Computed values

With PBEsol0, we obtain for W3MoO12 (P4) a computed largest energy gap near the Fermi level of 2.124 eV and a computed highest occupied to lowest unoccupied eigenvalue gap of 2.124 eV.
With PET-OMAD-S (machine-learned potential), we obtain for a neutral vacancy on the Rh sublattice in cubic Al2RhLi (Fm-3m, No. 225) (32-atom cell, from the pure elements) a defect formation energy of 2.92 eV.
Calculations on a sheet of Hf2TiSe6 (C2/m) (1 layer) with optB88-vdW yield a cleavage energy E_cl of 0.39 J/m^2.
Calculations on a neutral K vacancy in K2PtCl4 (P4/mmm) (28-atom cell) with r2SCAN+D3(BJ)-ATM yield a computed largest energy gap near the Fermi level of 2.129 eV and a computed highest occupied to lowest unoccupied eigenvalue gap of 0.000 eV.